Simulation summary

We ran HSE06 ΔSCF on r2SCAN geometries on a Zn atom (neighbours O at 1.87, 1.89 and 1.97 Å; nearest metal Ga at 2.95 Å; 2.3 Å from the defect) at an O vacancy (charge +2; the missing O was bonded to 1 In, 1 Ga and 1 Zn; nearest metals Zn at 2.3 Å, Zn at 2.8 Å, Ga at 3.0 Å, Ga at 3.0 Å and In at 3.2 Å) in amorphous InGaZnO4 generated with a cooling rate of 3 K/ps (remark: not checked against measurements; a learned potential made the glass; without the cell's charged background, about 0.2 eV higher per unit of positive charge) and found that its ΔE_B(Zn 2p) with respect to the pristine-film Zn average is 1.26 eV.
When tetrakis(dimethylamido)hafnium adsorbed on a full inhibitor layer of butylphosphonic acid (bound by BuPO3H2 + H* → PC4H10O3* + H2; 5.1 per nm²) on Si(100)-2×1:H, with a single H on every dimer atom (A = 1.18 nm² per cell) is calculated with rev-vdW-DF2//r2SCAN+rVV10 (remark: not checked against measurements), the molecular adsorption energy, E(surface + molecule) − E(surface) − E(molecule) is -0.61 eV.
When a 4-atom Pt cluster on bare α-Al2O3(0001) (lowest form found, unreacted with the surface) is calculated with r2SCAN+rVV10 (remark: this method missed its lab check; the flat form isn't level), the binding energy per atom relative to isolated adatoms (positive = bound) is 1.68 eV, the binding energy of one atom to the rest of the adsorbed cluster, relative to an isolated adatom (positive if bound) is 2.43 eV, the energy per atom above the bulk-metal reference is 1.98 eV, the average binding energy per atom of the supported cluster, free-atom reference (positive = bound) is 4.13 eV and the binding energy relative to separate adsorbed clusters of 2 and 2 atoms (positive if bound) is 2.78 eV.
We ran r2SCAN+rVV10 on a surface Ru atom (bonded to 9 Ru, and to O of the adsorbate; level with the adsorbate-free surface's top heavy atom) beside intact adsorbed SiMe3(OH) on bare Ru(0001) surface (0.99 nm⁻² coverage) and found that its length of the shortest ruthenium–ruthenium bond is 2.60 Å, its longest Ru–Ru bond length is 2.73 Å and its length of the Ru-O bond to the adsorbed species is 2.22 Å.